Hf5VSi4 (P4/m), (101) surface by DFT-r2SCAN => surface energy γ 2.4 J/m2
Sr$_{2}$Bi$_{4}$Ti$_{5}$O$_{18}$ (strontium bismuth titanium oxide) (P1), (001) slab by DFT-r2SCAN (remark: may be polar) => surface energy γ 0.9 J/m2